Computed values

| Crystal | Symmetry | Case | Theory | Remark | Result |
|---|---|---|---|---|---|
| BaCaS2 | P63/mmc | substitutional lead impurity at the calcium site, 1/8 substitution | HSE06 | - | calculated largest energy gap near the Fermi level 2.863 eV; calculated energy gap between occupied and unoccupied states 2.863 eV |
| Cu3Ge | P63/mmc | (0001) surface, 12.5 Å film | r2SCAN | - | calculated band gap Eg 0.00 eV |
| Ga2In2V | Fmmm | - | MACE-MPA-0 (machine-learned potential) | - | formation energy from the elements 0.01 eV per atom |
| BiIr2O6(11-20) surface | P-31m | thickness t = 5.3 Å | HISS | not the ground state | largest atomic spin magnetic moment 0.303 Bohr magnetons |
| B6TaTi2 | P-31m | neutral interstitial hydrogen atom, calculated in a cell of 27 atoms | LDA | - | density of electronic states g(E) within roughly 0.4 eV on either side of the Fermi level 0.234 states/eV per atom |
| Pd7Ti(100) surface | I4/mmm | thickness t = 3.9 Å | PET-OMAD-S (machine-learned potential) | - | γ_surf 1.84 J/m2 |
| Al3GaInIrNd | Fmmm | - | SevenNet-l3i5 (machine-learned potential) | not the ground state | atomic volume 19.9 Å^3/atom |
| Ag2AlSc4Zn | R-3m | neutral antisite silver on the zinc sublattice, calculated in a cell of 32 atoms | r2SCAN | - | density of electronic states g(E) within roughly 0.4 eV on either side of the Fermi level 0.796 states/eV per atom |
| In2S4Te | I4/m | neutral missing tellurium atom, vs. pure elements, 28 atoms/cell | LDA | doubtful: it includes the strain energy of another functional's geometry | formation enthalpy 2.55 eV |
| CdNaO2Rb | C2/c | - | PBEsol | - | formation energy from the elements -1.20 eV per atom |
| Al4PdY5(110) surface | P4/mmm | thickness t = 10.0 Å | HSE06 | - | calculated band gap Eg 0.00 eV |
| KO3Tc(001) surface | P21/m | thickness t = 13.0 Å | BEEF-vdW | - | ionization potential (IP) 3.93 eV |
| C2GeInSc4 | P-6m2 | neutral antisite scandium on the germanium sublattice, vs. pure elements, 32 atoms/cell | LDA | doubtful: it includes the strain energy of another functional's geometry | formation enthalpy 1.39 eV |
| BCo2GeY(100) surface | I4mm | thickness t = 5.6 Å | r2SCAN+rVV10 | - | γ_surf 2.46 J/m2 |
| CdHg3ZnTe5 | R3m | (11-20) surface, 6.8 Å film | BEEF-vdW | - | calculated Eg (direct) 0.998 eV |
| Ba2Se3(010) surface | P-1 | thickness t = 19.6 Å | HISS | - | calculated Eg (direct) 2.770 eV |
| Cs2F6TlV | - | thin (110)-oriented layer, ≈13 Å thick, F → Cl substitution at the outermost F sites | r2SCAN | - | ionization potential (IP) 5.06 eV |
| Ba2BiNbO6 | R3 | neutral missing barium atom (site 1 of 2), vs. pure elements, 30 atoms/cell | optB88-vdW | doubtful: it includes the strain energy of another functional's geometry | formation enthalpy 6.77 eV |
| Ga5Pd2Sr | Immm | substitutional barium impurity at the strontium site, 1/4 substitution | PBEsol | - | density of electronic states g(E) within roughly 0.4 eV on either side of the Fermi level 0.322 states/eV per atom |
| Br2CsTl | R-3m | substitutional chlorine impurity at the bromine site, 1/14 substitution | SCAN+rVV10 | doubtful: it includes the strain energy of another functional's geometry | ΔE_sub -0.22 eV |
| P4Pa3 | I-43d | - | optB88-vdW | - | density of electronic states g(E) within roughly 0.4 eV on either side of the Fermi level 1.448 states/eV per atom |
| NiRhY3 | P21/m | - | r2SCAN | - | atomic volume 23.0 Å^3/atom |
| CuNiSb2Sr2 | P-6m2 | neutral missing antimony atom (next to 3 Cu), vs. pure elements, 24 atoms/cell | HSE06 | doubtful: it includes the strain energy of another functional's geometry | formation enthalpy 3.18 eV |
| Nb5MoSn2 | P-4m2 | - | BEEF-vdW | - | calculated band gap Eg 0.00 eV |